DFT results

Calculations on a (110)-oriented surface of tetragonal Sc<sub>5</sub>PtIn<sub>4</sub> intermetallic in No. 123 (d<sub>slab</sub> = 9.2 Å) with r2SCAN meta-GGA yield a near-Fermi-level density of states (DOS, window half-width ≈ 0.2 eV) of 0.635 states/eV per atom.

With mTASK, we obtain for an ultrathin sheet of monoclinic HfSbS<sub>4</sub> in No. 12 (1-layer-thick film) a near-Fermi-level density of states (DOS, window half-width ≈ 0.2 eV) of 0.299 states/eV per atom.